Computed values

[transition-state theory on optB88-vdW//r²SCAN+rVV10] model native oxide of Cu: Cu₂O(100), bridging OH coverage 5.6 per nm², reaction O-[C4H12NSi]* + HfCl4 → O-HfCl3* + [C4H12NSi]Cl at a full inhibitor layer of bis(dimethylamino)dimethylsilane (bound by SiMe2(NMe2)2 + H* → SiC4H12N* + C2H7N; 1.4 per nm²), less one molecule per cell,, 1.43 nm² supercell, gas pressure 10 Pa (remark: not checked against measurements; with estimated vibrations): log10 of the site-normalized net reaction rate in s⁻¹ at 150 °C, with competing channels neglected = -11.4, log10 of the site-normalized net reaction rate in s⁻¹ at 250 °C, with competing channels neglected = -6.8, log10 of the site-normalized net reaction rate in s⁻¹ at 350 °C, with competing channels neglected = -3.8